| Formula | Case | Method | Remark | Calculated mean energy of the P p level in the gap above the valence band edge [eV] | Calculated bottom of the P p level in the gap, above the valence band edge [eV] | Calculated top of the P p impurity level in the band gap, relative to the valence band maximum [eV] | Filling fraction of the gap level with P p character [%] | Phosphorus share of the phosphorus p level in the band gap [%] |
|---|---|---|---|---|---|---|---|---|
| P-doped GaN (P63mc, 6.25% of N sites substituted, 2.7×10²¹ cm⁻³) | neutral dopants in a periodic supercell, undoped r2SCAN lattice parameters, without SOC | LAK on r2SCAN geometries | not checked against measurements; the valence band edge is ill-defined | 0.26 | -0.43 | 0.77 | 100 | 28 |